Calculated properties

* Tl3NbTe4 (space group I-43m): r2SCAN+rVV10 formation energy per atom -0.38 eV per atom
* V5C4 (space group I4/m): r²SCAN bulk elastic modulus 243 GPa
* La2S3 (space group Cmc21): r2SCAN+rVV10 formation energy per atom -2.46 eV per atom [experiment: La2S3 (Ce2S3 type, I-43d): formation enthalpy = -292 kcal/mol, or -2.532 eV/atom (298 K)]
* Sr2TiVO6 (space group P4/mmm): r2SCAN+U formation energy per atom -3.19 eV per atom
* PbMg2Cl6 (space group P-31m): r2SCAN+rVV10 magnetic moment 0.00 μ_B/atom
* ScZrP (space group P-3m1): r²SCAN modulus of elasticity in shear 41 GPa, Young's modulus E 106 GPa
* SbICl2 (space group Pnma): r2SCAN+D4 volume 34.2 Å^3/atom
* Cs3NiCl5 (space group P2_1/m): r2SCAN+U volume 31.9 Å^3/atom